DFT results

We ran DFT-PBEsol on NaSrLaBr6 (P3, #143) and found that its lowest zone-center optical phonon frequency (negative if imaginary) is 49.77 cm⁻¹, its average high-frequency dielectric constant is 4.134, its mean long-wavelength refractive index is 2.033 and its birefringence (ne − no) is 0.051.
When Sr4O3 (P-43m) is calculated with DFT-PBEsol, the lowest zone-center optical phonon frequency (negative if imaginary) is 104.9 cm⁻¹, the Tr(κL)/3 at room temperature is 9.495 W m-1 K-1 and the average κL at room temperature (isotopically pure) is 9.555 W m-1 K-1.
We ran rVV10 on MoSSe (Cm, #8) (+1.5% biaxial strain in the (100) plane) and found that its lowest zone-center optical phonon frequency (negative if imaginary) is 111.9 cm⁻¹.
When ordered Cd0.25Zn0.75Se0.75Te0.25 (R3m, #160) is calculated with Stillinger-Weber (force field), the lowest zone-center optical phonon frequency (negative if imaginary) is 45.02 cm⁻¹.